First-principles data

Q: What does r²SCAN+rVV10//rev-vdW-DF2 give for the reaction SiH2Cl2* → SiH2Cl* + Cl* on Si-terminated C54-TiSi2(111) precovered with 10.3 Cl per nm² (1.36 nm² cell) (remark: the same calculation in rev-vdW-DF2 missed its lab check on clean surfaces' barriers; the surface itself rearranges; the layer rearranges into a lower form than its reference; an adsorbed state may be short-lived; the layer has a lower arrangement that the search missed; counts from the reactant's rearranged layer; may include a further rebuilding of the surface; only an estimate, as no saddle converged)?
A: The ETS − EIS, with the adsorbed reactant as initial state is 3.36 eV and the Ea,rev (from separately adsorbed products) is 3.26 eV.